Simulation summary

GeS, ultrathin sheet by DFT-HSE06 → electron affinity 3.01 eV